First-principles data

Formula  Symmetry  Functional  Net moment [μB/atom]
ICl  Cmcm  rev-vdW-DF2  0.00
CsCdAsO4  Cc  r²SCAN  0.00
SnC2SbH7  R3m  r²SCAN+rVV10  0.00
Tc2BH  P63/mmc  r²SCAN  0.00